DFT results

Q: What does HSE06 with spin-orbit coupling give for TaAg<sub>3</sub>Te<sub>3</sub>Se (R3m, No. 160) (donors: 5, acceptors: 5, bias: 0.3)?
A: The calculated offset of the lowest direct gap above the band gap is 0.55 eV and the conduction-band density of states mass m<sub>d</sub>* on the n-type side is 2.93 mₑ.